DFT results

## InGaZnO₄ (amorphous), O atom (neighbours Ga at 1.79 Å (which has 3 O), Zn at 1.93 Å (5 O), Zn at 2.06 Å (6 O); 2.81 Å from the defect) at an O vacancy (charge +1; the missing O was bonded to 1 In, 1 Ga and 2 Zn; nearest metals Ga at 1.9 Å, Zn at 2.2 Å, Zn at 2.3 Å, In at 2.4 Å and Zn at 3.3 Å)
LAK on r2SCAN geometries results
remark: a learned potential made the glass; it may ionize in a larger cell; this form is never the stable one in HSE06
s contribution to the local spin moment in the PAW sphere: 0.005 electrons
n_p↑ − n_p↓ within the atomic PAW sphere: 0.046 electrons